Computed values

At the HSE06+D3(BJ) level, a missing W atom near the interface between an amorphous Al$_{2}$O$_{3}$ overlayer and monolayer WSe$_{2}$ (3.2 Å into the monolayer WSe2 from interface 2, at a site bonded to 6 Se) (remark: one site in one model; this method missed its lab check) shows an isotropic 77Se hyperfine parameter at the most spin-polarized atom in charge state +1 of 17.3 MHz.